First-principles data

Within LAK, Mg12Be12Al3Si22P47 in P1 is found to have a volume per atom of 19.1 Å^3/atom. Within DFT (r2SCAN), PbZr3B5 in P-3m1, #164 is found to have a volume per atom of 12.9 Å^3/atom.